First-principles data

Task: estimate the PBEsol result for Ta2W3Al6 in Amm2 (remark: doubtful: the cell and its end members may not have kept one structure).
Answer: energy of mixing from Ta5Al6 and W5Al6 in the Cmmm structure -4.246 meV/atom